DFT results

Q: What does GGA-PBEsol give for tetragonal Mg2CdZnO4 (space group P-4m2, #115)?
A: The formation enthalpy is -1.96 eV atom⁻¹.

Task: estimate the PET-MAD-S 1.6+D3(BJ) (machine-learned potential) result for tetragonal SrCdF4 (space group I41/a, #88) (remark: doubtful).
Answer: formation enthalpy -3.40 eV atom⁻¹

Q: What does MACE-MPA-0 (machine-learned potential) give for tetragonal Ba2CaSiO5 (space group P-42m, #111)?
A: The formation enthalpy is -2.94 eV atom⁻¹.

Task: estimate the r²SCAN result for trigonal LiHgBiF6 (space group P3, #143).
Answer: formation enthalpy -2.39 eV atom⁻¹

Task: estimate the rVV10 result for TiZrVSe6 (space group R3).
Answer: formation enthalpy -0.98 eV atom⁻¹

Q: What does r2SCAN+rVV10 give for Rb2Zn2OS2 (space group C2/m) (remark: doubtful: it includes the strain energy of another functional's geometry)?
A: The formation enthalpy is -1.39 eV atom⁻¹.

Q: What does HSE06+D3(BJ) give for BiTlSe3 (space group R3m)?
A: The formation enthalpy is -0.28 eV atom⁻¹.

Q: What does MACE-MPA-0 (machine-learned potential) give for HfNbCAl (space group P63mc)?
A: The formation enthalpy is -0.63 eV atom⁻¹.